r2SCAN ΔSCF on r2SCAN+rVV10 geometries gives a C atom (in C4O4W; bonded to O and W, and to 3 Ta of the surface; C-O 1.40 Å, C-W 2.26 Å, C-surface Ta 2.10 to 2.38 Å; one of 2 alike) of the adsorbed product of the step W(CO)5* → W(CO)4* + CO* (earlier: W(CO)6 dissociates at its bond to CO) on bare Ta(110) (coverage 0.81 per nm²) (remark: its lab check passed, but had no case like this; the product may have lower forms) a core-level C 1s binding energy (from the Fermi level, calibrated to one measured line) of 284.38 eV.

RPBE ΔSCF on r2SCAN+rVV10 geometries predicts that a C atom (bonded to H, 2 C and Co, and to Si of the surface) of intact adsorbed CoCp(CO)2 on bare Pnma-NiSi(010) (shortest cell edge along b) (adsorbed at an areal density of 0.89/nm²) (remark: its lab check passed, but had no case like this; the thin slab distorts; the surface is metastable, as it has a lower form; partly dissociated, with a bond stretched by over 18%) has a core-level C 1s binding energy (from the Fermi level, calibrated to one measured line) of 283.97 eV.

HSE06 ΔSCF on r2SCAN+rVV10 geometries gives a C atom (bonded to H, 2 C and Co; one of 5 alike) of intact adsorbed CoCp(CO)2 on pristine p(2×2)-reconstructed Ge(100) with buckled dimers (adsorbed at an areal density of 0.78/nm²) (remark: its lab check passed, but had no case like this; less sure, as electrons probably drifted into a level that the hole pulls down) a core-level C 1s binding energy (from the vacuum level of the adsorbate-free surface, calibrated to one measured line) of 290.42 eV.

r2SCAN ΔSCF on r2SCAN+rVV10 geometries predicts that a C atom (in C2H6N; bonded to 3 H and N; one of 2 alike) of reacted ZrCp(NMe2)3 (split into C9H17FN2Zr (with F from the slab, with no bond to the surface) and C2H6N (on Si)) on F-covered α-cristobalite SiO2(101) (F coverage = 4.9 nm⁻²) (adsorbed at an areal density of 0.61/nm²) (remark: its lab check passed, but had no case like this; other products may be lower) has a core-level C 1s binding energy (from the vacuum level of the adsorbate-free surface, calibrated to one measured line) of 291.24 eV.